Computed values

[rev-vdW-DF2] TaNb3N4 (space group Pmm2): density of states within about 0.4 eV of the Fermi level = 0.203 states/eV per atom
[PBEsol] Hf4MoGa (space group P4/mcc, #124): density of states within about 0.4 eV of the Fermi level = 0.932 states/eV per atom, shear modulus (Hill average) = 45.42 GPa, Young's modulus (Hill average) = 122.2 GPa, elastic constant C11 = 187.2 GPa, elastic constant C12 = 116.3 GPa, elastic constant C13 = 98.24 GPa
[LDA] Rh3Cu2Ag2 (space group Cmcm, #63): density of states within about 0.4 eV of the Fermi level = 0.973 states/eV per atom, largest spin moment on one atom = 0.001 μB
[HSEsol] VW3Se8 (space group Pmm2, #25), -1.5% biaxial strain in the (010) plane: density of states within about 0.4 eV of the Fermi level = 0.176 states/eV per atom